Calculated properties

Task: estimate the r²SCAN result for a (1 0 1) slab of AlLaBr₆ [P4₁22] (remark: perhaps lowered by a distortion).
Answer: surface energy 0.09 J/m2

Q: What does r2SCAN+rVV10 give for a (1 1 2) slab of Ruddlesden–Popper SnCs₂I₂Cl₂?
A: The surface energy is 0.19 J/m2.

Task: estimate the r²SCAN result for Tc₂TiSi₆ [Fmmm].
Answer: net spin moment 0.00 μB/atom

Task: estimate the HSE06 result for LiBaMg₂MnO₁₂P₂ [P3̄].
Answer: calculated minimum direct energy gap 2.34 eV and calculated band gap with SOC 2.08 eV

Q: What does r²SCAN give for InMo₅B₅ [I4̄m2]?
A: The average volume per atom is 11.6 Å³ per atom.

Q: What does r2SCAN+rVV10 give for a (1 0 0) slab of MoW₂Cl₆ [Cmce]?
A: The surface energy is 0.14 J/m2.

Task: estimate the RPA, on RPBE's structures result for the (11-20) surface of MgRh2Sn2 [P-3m1] (sites: 2).
Answer: CO adsorption energy (RPA) -1.27 eV

Q: What does r²SCAN give for MgAs₂O₆ [C2/c]?
A: The formation energy per atom is -1.74 eV/atom.

Task: estimate the HSE06 result for WTl₂O₆ [P2/c].
Answer: calculated VBM–CBM gap 2.49 eV

Task: estimate the r²SCAN result for GaRh₂Fe₃ [Immm].
Answer: B0 198 GPa

Task: estimate the r²SCAN result for SrO [P2₁/c].
Answer: weighted surface energy γ̄ (Wulff shape) 0.62 J/m2, Wulff area ratio A_{hkl}/A_total for the dominant form 51 %, flatness of the equilibrium crystal shape 1.88, elongation ratio of the Wulff shape 1.06, Wadell sphericity of the Wulff polyhedron 0.81 and formation energy of a 5 nm nanoparticle -2.766 eV/atom

Task: estimate the r2SCAN+D4 result for Sb4Te [P-3m1].
Answer: modulus of elasticity in shear 24 GPa and E-modulus 58 GPa

Task: estimate the r2SCAN+U+rVV10 result for Mn₉Co₄O₂₆ [P321] (remark: the magnetic order is undecided).
Answer: maximum magnetic moment on an individual atom 2.68 Bohr magnetons, saturation magnetization 0.81 T and magnetic energy difference ΔE = E_other − EFM (lowest-energy other order) -1 meV per magnetic atom

Q: What does the study of doping limits (r2SCAN, against HSE06's band edges) give for KScTe2 [R-3m]?
A: The p-type Fermi-level pinning energy above the valence-band maximum is -0.65 eV and the depth of the n-type pinning level below the bottom of the conduction band is -0.65 eV.

Task: estimate the r2SCAN+rVV10 result for BaCdSiTe4 [I222].
Answer: B0 25 GPa

Q: What does r2SCAN+rVV10 give for MoSn₁₀Pb₄KTe₁₆ [P4/mmm] (remark: the magnetic order is undecided)?
A: The net spin moment is 0.09 μB/atom.

Q: What does HSE06, as a correction to r2SCAN+rVV10 give for a (1 0 0) slab of Ti₃Bi₂O₉ [Ima2] (remark: from the mean of two faces 1.1 eV apart)?
A: The HSE06 ionization potential is 6.06 eV and the depth of the HSE06 conduction band edge below the vacuum level at the most stable surface is 2.41 eV.

Task: estimate the PBEsol result for AlPt₅Zr [C2/m].
Answer: net spin moment 0.00 μB/atom

Q: What does r²SCAN give for a neutral vacancy on the potassium sublattice in KCsGe₂ [P23]?
A: The net moment change per monovacancy (ΔM_vac) is 0.99 Bohr magnetons.

Task: estimate the r²SCAN result for TaPrO₄ [P2₁/c].
Answer: average volume per atom 13.4 Å³ per atom

Task: estimate the a learned potential, on slabs that it relaxed and DFT didn't result for La₂O₃ [R3̄m].
Answer: area-weighted surface energy of the Wulff shape (MLIP-relaxed slabs, no DFT relaxation) 0.88 J/m2, surface area share of the dominant form in the equilibrium morphology (slabs relaxed by ML potential, not DFT) 50 %, Wulff shape flatness (MLIP-relaxed slabs, no DFT relaxation) 2.23, elongation of the Wulff construction from slabs optimized with a machine learning interatomic potential but not with DFT 1 and ECS sphericity from MLFF-relaxed slabs without DFT relaxation 0.82

Q: What does r²SCAN give for a (0 0 1) slab of ScSiSb [P4/nmm]?
A: The surface energy is 0.50 J/m2.

Task: estimate the r²SCAN result for ZnNiAs [F4̄3m].
Answer: average volume per atom 14.8 Å³ per atom

Q: What does r2SCAN+rVV10 give for CdZnSe2 [P-4m2]?
A: The modulus of elasticity in shear is 20 GPa and the E-modulus is 55 GPa.

Q: What does r²SCAN give for a neutral vacancy on the boron sublattice in perovskite-type Rh₃YB [Pm3̄m]?
A: The net moment change per monovacancy (ΔM_vac) is -3.21 Bohr magnetons.

Task: estimate the r2SCAN+rVV10 result for TaNb2Bi [P4/nmm].
Answer: calculated VBM–CBM gap 0.00 eV

As measured, BaLiH3 (Pm-3m) has a density of 3.756 g/cm³ (perovskite, X-ray powder diffraction).
Task: estimate the r²SCAN result for inverse perovskite BaLiH₃.
Answer: mass density 3.82 g/cm^3 and cohesive energy Ec 2.75 eV/atom

Task: estimate the r²SCAN result for Mo₂SiSe₄S₂ [Pc].
Answer: B0 22 GPa

Task: estimate the HSE06 result for Zn₂La₂SbAsO₂ [R3m].
Answer: formation energy per atom -1.88 eV/atom

Task: estimate the r²SCAN result for the (100) surface of RaAcS2 [Fd-3m].
Answer: surface energy 0.49 J/m2

Q: What does r²SCAN give for KWO3 [P63/mmc]?
A: The average volume per atom is 13.0 Å³ per atom.

Q: What does r2SCAN+rVV10 give for a (0001) slab of Y₂CsTe₃ [P3̄m1]?
A: The work function is 1.72 eV.